{"compound": "CoMn (100)", "space_group": "Pm-3m", "method": "DFT (r2SCAN)", "surface energy [J/m²]": 2.3}
{"compound": "fcc quicksilver (111)", "space_group": "Fm-3m", "method": "DFT (r2SCAN)", "surface energy [J/m²]": 0.2}
{"compound": "Y3Zr2N4", "space_group": "C2/m", "system": "(201) surface", "method": "DFT (r2SCAN)", "surface energy [J/m²]": 1.6}
{"compound": "CoTa2B2 (031)", "space_group": "Immm", "method": "DFT (r2SCAN)", "surface energy [J/m²]": 3.5}
{"compound": "GaBa3O5 (101)", "space_group": "I4/mcm", "method": "DFT (r2SCAN)", "surface energy [J/m²]": 0.6}
{"compound": "Al8Sb7P (111)", "space_group": "F-43m", "method": "DFT (r2SCAN)", "remark": "may be polar", "surface energy [J/m²]": 0.8}
{"compound": "Al5Ni2Hf (101)", "space_group": "I4/mmm", "system": "non-spin-polarized", "method": "DFT (r2SCAN)", "surface energy [J/m²]": 1.8}
{"compound": "B27-titanium monoboride (102)", "method": "DFT (r2SCAN)", "surface energy [J/m²]": 3.0}